formula & symmetry & case & functional & calculated bandgap energy [eV] & measured \\
\hline
(110) ScPtPdIn surface & F-43m, #216 & slab thickness = 4.6 Å & HSE06 hybrid DFT & 0.0 & - \\
Pt4Sn & I4/m & (110) surface, 8.9 Å film & r2SCAN meta-GGA & 0.0 & - \\
Al5AsSb4 & Imm2 & (100) surface, 4.3 Å film & HSE06 hybrid DFT & 2.1 & - \\
(110) CsCl-type CaHg surface & Pm-3m, #221 & slab thickness = 13.1 Å & r2SCAN meta-GGA & 0.0 & bulk CaHg (B2 (CsCl type), Pm-3m): band gap = 0 eV (a metal, no gap) \\